Calculations on the (110) facet of NiLiSb [F-43m] (no spin) with r²SCAN+rVV10 yield an E_vac − EF of 4.15 eV. Calculations on FeCoN [P4mm] with r2SCAN (remark: the magnetic order is undecided) yield a magnetization M of 0.00 μB/atom. With r2SCAN, we obtain for AlPtBa [P4/nmm] a magnetization M of 0.00 μB/atom. With r2SCAN, we obtain for the (110) facet of Rh2NiV5 [P-4m2] a surface energy σ of 2.69 J/m^2. With r²SCAN+rVV10, we obtain for In2RbCsSb2Te2 [P2_1/c] a formation energy per atom of -0.65 eV/atom. Calculations on the (211) surface of β1-Cu3Al [Fm-3m] with r2SCAN yield a surface energy σ of 1.65 J/m^2. Calculations on the (2-1-11) surface of AgTi3S6 [P-31m] with r2SCAN yield an E_vac − EF of 5.28 eV. With r2SCAN, we obtain for the (110) facet of TaBiCaSrO6 [P2_1] a surface energy σ of 0.92 J/m^2. With r2SCAN, we obtain for Bi2Ba8O11 [P2_1/c] a compression modulus of 66 GPa. Calculations on the (100) facet of Co8Ge [I4/mmm] with r2SCAN yield a surface energy σ of 2.24 J/m^2. Calculations on In11Ni9RbCs [R3m] with r²SCAN+rVV10 yield a ρ of 7.24 g/cm^3, a formation energy ΔEcp relative to the most competing phases of 15 meV atom⁻¹ and an electronic DOS g(EF) of 0.46 per eV per atom. With HSE06, we obtain for Be3Ge2SiAs6 [Fdd2] a theoretical band gap Eg of 1.41 eV.